Simulation summary

Compound & Space group & Case & Method & Strain perpendicular to the (0001) plane [%] \\
\hline
Na3H6TaO7 & #146 & +0.8% biaxial strain in the (0001) plane & DFT-PBE & -0.365 \\